Q: What does PBEsol give for TaSbO5 in I4mm (remark: doubtful)?
A: The m_h* (harmonic average over directions) is 1.455 mₑ.

Q: What does LDA give for orthorhombic Rb2S3 in Cmc21 (biaxially strained by +1% in the (100) plane) (remark: doubtful: the differences between the cells may be largely numerical noise or rounding)?
A: The m_h* (harmonic average over directions) is 3.088 mₑ.

Q: What does rev-vdW-DF2 give for Na3HF2 in C2/m (-0.8% uniaxial strain along [100]) (remark: doubtful)?
A: The m_h* (harmonic average over directions) is 3.001 mₑ.

When unstrained SiC (4H, P63mc) is measured, the hole mass is 1 m_e (300 K).
Q: What does PBE+D3 give for 4H-SiC (biaxially strained by -3% in the (0001) plane)?
A: The m_h* (harmonic average over directions) is 0.759 mₑ.

Task: estimate the PBE result for MgZn5S3Se3 in Pm.
Answer: m_h* (harmonic average over directions) 0.372 mₑ

Task: estimate the r2SCAN result for monoclinic LaLuO3 in C2/m (uniaxially strained by +1% along [100]) (remark: doubtful).
Answer: m_h* (harmonic average over directions) 2.140 mₑ

Task: estimate the mBJ result for MgCdHgSe3 in P3m1 (+1.6% biaxial strain in the (11-20) plane).
Answer: m_h* (harmonic average over directions) 0.363 mₑ

Q: What does AM05 give for Ge2SiN4 in Pm (+3.6% shear strain between [001] and [010]) (remark: doubtful)?
A: The m_h* (harmonic average over directions) is 5.958 mₑ.

Task: estimate the PBE result for rhombohedral ordered AlP0.5As0.5 in R3m.
Answer: m_h* (harmonic average over directions) 0.279 mₑ, modulus of rigidity (Hill average) 43.27 GPa, Young's modulus (Voigt–Reuss–Hill average) 108.8 GPa, elastic stiffness constant C11 140.2 GPa and elastic stiffness constant C12 46.03 GPa

Q: What does revPBE+D3(BJ) give for orthorhombic ordered Ga0.8Al0.2P in Imm2 (biaxially strained by -3.6% in the (001) plane)?
A: The m_h* (harmonic average over directions) is 0.245 mₑ.

In experiments on ZnTe (F-43m), the hole mass is 0.68 m_e (zincblende, 300 K).
Task: estimate the PBE result for ZnTe in F-43m.
Answer: m_h* (harmonic average over directions) 0.187 mₑ

Task: estimate the PBEsol result for a 2D sheet of In2GaAlSe6.
Answer: m_h* (harmonic average over directions) 0.461 mₑ

Task: estimate the PBE result for tetragonal CsCaClI2 in P4/mmm.
Answer: m_h* (harmonic average over directions) 1.047 mₑ

Task: estimate the PBEsol result for orthorhombic ordered Sn0.2Si0.8C in Imm2.
Answer: m_h* (harmonic average over directions) 0.586 mₑ

Q: What does rSCAN give for cubic Ca3PI3 in Pm-3m?
A: The m_h* (harmonic average over directions) is 0.434 mₑ.

Q: What does PBE+D3(BJ) give for WMoS2Se2 in P-6m2?
A: The m_h* (harmonic average over directions) is 0.756 mₑ.

Q: What does PBE give for trigonal La2YAlO6 in P3m1?
A: The m_h* (harmonic average over directions) is 4.308 mₑ.

Q: What does r2SCAN give for a sheet of ScSbSeTe2 (+4% biaxial strain in its plane)?
A: The m_h* (harmonic average over directions) is 0.482 mₑ, the E(ε) − E(0) is 24.73 meV atom⁻¹ and the average in-plane stress (tensile positive) is 3.070 N/m.

Q: What does PBE give for rhombohedral Ga3PO7 in R3m (biaxially strained by +1% in the (0001) plane)?
A: The m_h* (harmonic average over directions) is 3.175 mₑ.

Task: estimate the LDA result for tetragonal CsMgBi in P4/nmm.
Answer: m_h* (harmonic average over directions) 0.381 mₑ, modulus of rigidity (Hill average) 11.82 GPa, Young's modulus (Voigt–Reuss–Hill average) 29.99 GPa, elastic stiffness constant C11 47.31 GPa and elastic stiffness constant C12 7.13 GPa

Task: estimate the PBEsol result for LiAgCl2 in Pmn21.
Answer: m_h* (harmonic average over directions) 1.650 mₑ, modulus of rigidity (Hill average) 4.75 GPa, Young's modulus (Voigt–Reuss–Hill average) 13.45 GPa, Voigt-Reuss-Hill Poisson ratio ν_VRH 0.417 and longitudinal wave speed c_L in a polycrystal 3.130 km s⁻¹

Task: estimate the PBEsol result for rhombohedral BaSnNCl in R3m.
Answer: m_h* (harmonic average over directions) 0.720 mₑ

Task: estimate the rVV10 result for monoclinic ordered W0.25Mo0.75O3 in Pm.
Answer: m_h* (harmonic average over directions) 1.772 mₑ

Task: estimate the PBE result for cubic Ge2ZrTiO6 in Fm-3m (remark: doubtful).
Answer: m_h* (harmonic average over directions) 1.582 mₑ